DFT results

Crystal & Case & Theory & Remark & Result \\
\hline
low-density amorphous InGaZnO$_{4}$ (4.75 g/cm³) & Ga atom (bonded to 4 O; 3.88 Å from the defect) at an O vacancy (charge 0; the missing O was bonded to 2 In and 1 Ga; nearest metals Ga at 1.4 Å, In at 1.7 Å, In at 2.3 Å, Ga at 3.3 Å and Zn at 3.8 Å) & r2SCAN meta-GGA & such values missed their lab check; a learned potential made the glass; the sign means little, as η is near 1 & quadrupole coupling C_Q of ⁷¹Ga 22.3 MHz; field-gradient asymmetry η 0.90 \\
amorphous 1:2:1 indium-gallium-zinc oxide & Ga atom (bonded to 5 O at 1.86 to 2.28 Å), defect-free, quenched sample 1 & LAK on r2SCAN geometries & such values missed their lab check; a learned potential made the glass & quadrupole coupling C_Q of ⁷¹Ga -12.8 MHz \\
amorphous 1:3:2 indium-gallium-zinc oxide & Ga atom (bonded to 4 O; 3.03 Å from the defect) at an O vacancy (charge +2; the missing O was bonded to 2 In and 1 Ga; nearest metals Ga at 2.0 Å, Ga at 2.4 Å, In at 2.4 Å, In at 3.0 Å and Ga at 3.0 Å) & LAK on r2SCAN geometries & such values missed their lab check; a learned potential made the glass; includes a lasting rearrangement of the glass & quadrupole coupling C_Q of ⁷¹Ga 15.0 MHz \\
amorphous In-Ga-O with In:Ga = 1:2 & Ga atom (bonded to 4 O; to 5 O without the defect; 3.53 Å from the defect) at an O vacancy (charge 0; the missing O was bonded to 1 In and 2 Ga; nearest metals Ga at 1.6 Å, Ga at 1.8 Å, In at 2.2 Å, Ga at 3.2 Å and Ga at 3.5 Å) & r2SCAN meta-GGA & such values missed their lab check; a learned potential made the glass & quadrupole coupling C_Q of ⁷¹Ga -27.0 MHz; field-gradient asymmetry η 0.46 \\
amorphous 1:3:6 indium-gallium-zinc oxide & Ga atom (with a share of the trapped electrons; neighbours O at 1.85, 1.90 and 1.91 Å; nearest metal Ga at 2.37 Å; 4.1 Å from the defect) at an O vacancy holding one H (charge -1; as H on metal; the missing O was bonded to 1 Ga and 3 Zn; nearest metals Ga at 1.8 Å, Zn at 1.9 Å, Zn at 2.2 Å, Zn at 2.6 Å and Zn at 3.3 Å) & HSE06 on r2SCAN geometries & such values missed their lab check; a learned potential made the glass; metals trap two of the electrons, and in HSE06 such forms are almost never as stable as charge +1 & quadrupole coupling C_Q of ⁷¹Ga -23.8 MHz; field-gradient asymmetry η 0.50 \\
amorphous 1:1:4 indium-gallium-zinc oxide & Ga atom (bonded to 3 O and 1 H; to 4 O without the defect; 1.87 Å from the defect) at an O vacancy holding one H (charge +1; as H on metal; the missing O was bonded to 2 Ga and 1 Zn; nearest metals Zn at 1.9 Å, Ga at 1.9 Å, Ga at 1.9 Å, Ga at 3.2 Å and Ga at 3.4 Å) & r2SCAN meta-GGA & such values missed their lab check; a learned potential made the glass & quadrupole coupling C_Q of ⁷¹Ga 33.7 MHz; field-gradient asymmetry η 0.27 \\
Ga$_{2}$O$_{3}$ in the amorphous phase & Ga atom (bonded to 4 O and 1 H; to 4 O without the defect; 1.66 Å from the defect) at an O vacancy holding one H (charge -1; as H on metal; the missing O was bonded to 3 Ga; nearest metals Ga at 1.7 Å, Ga at 1.8 Å, Ga at 2.5 Å, Ga at 3.0 Å and Ga at 3.7 Å) & HSE06 on r2SCAN geometries & such values missed their lab check; a learned potential made the glass; metals trap two of the electrons, and in HSE06 such forms are almost never as stable as charge +1 & quadrupole coupling C_Q of ⁷¹Ga 22.4 MHz \\
amorphous In-Ga-O with In:Ga = 1:5 & Ga atom (bonded to 6 O; to 5 O without the defect; 2.81 Å from the defect) at interstitial H (charge -1; as a hydroxyl; nearest metals Ga at 2.3 Å, Ga at 2.4 Å, In at 2.6 Å, Ga at 2.8 Å and Ga at 3.0 Å) & HSE06 on r2SCAN geometries & such values missed their lab check; a learned potential made the glass; metals trap two of the electrons, and in HSE06 such forms are almost never as stable as charge +1 & quadrupole coupling C_Q of ⁷¹Ga 15.1 MHz \\